First-principles data

crystal & case & method & remark & log10[r$_{uptake}$(bare Si)/r$_{uptake}$(Si$_3$N$_4$)] at 400 °C & log10[r$_{uptake}$(bare Si)/r$_{uptake}$(Si$_3$N$_4$)] at 500 °C & log10[r$_{uptake}$(bare Si)/r$_{uptake}$(Si$_3$N$_4$)] at 600 °C \\
\hline
bare Si(100), with buckled dimers (p(2×2)) versus amorphous Si3N4 with 4.3 NH2 and 4.3 NH per nm² & initial uptake of SiHCl3 with no inhibitor, precursor partial pressure 10 Pa & transition-state theory on optB88-vdW//r2SCAN+rVV10 (no better than guessing on published processes) & r2SCAN+rVV10 missed its lab check on sticking probabilities; first steps on ideal surfaces, not a film's selectivity; one patch of a glass that a learned potential made; the slab has a lower form; this approach missed its lab check on selectivity; uptake on Si3N4 may be too low & 0.8 & 0.8 & 0.5 \\